Calculated properties

We ran r²SCAN on Pd4Cu5 [Immm] and found that its palladium 4d density of states at the Fermi energy per eV per palladium atom is 0.43 and its copper 3d density of states at the Fermi energy per eV per copper atom is 0.13.
We ran r²SCAN on TaVGaC [P$\bar{6}$m2, no. 187] and found that its tantalum 5d density of states at the Fermi energy per eV per tantalum atom is 0.37, its vanadium 3d density of states at the Fermi energy per eV per vanadium atom is 0.90, its gallium 4s density of states at the Fermi energy per eV per gallium atom is 0.006, its gallium 4p density of states at the Fermi energy per eV per gallium atom is 0.12 and its carbon 2p density of states at the Fermi energy per eV per carbon atom is 0.049.
When Zr$_2$Rh$_2$Sn [P4/mbm, no. 127] is calculated with r²SCAN, the zirconium 4d density of states at the Fermi energy per eV per zirconium atom is 0.58, the rhodium 4d density of states at the Fermi energy per eV per rhodium atom is 0.29, the tin 5s density of states at the Fermi energy per eV per tin atom is 0.031 and the tin 5p density of states at the Fermi energy per eV per tin atom is 0.22.
We ran r²SCAN on HfRhPtAu [I$\bar{4}$m2, no. 119] and found that its hafnium 5d density of states at the Fermi energy per eV per hafnium atom is 0.38, its rhodium 4d density of states at the Fermi energy per eV per rhodium atom is 0.45, its platinum 5d density of states at the Fermi energy per eV per platinum atom is 0.20 and its gold 5d density of states at the Fermi energy per eV per gold atom is 0.089.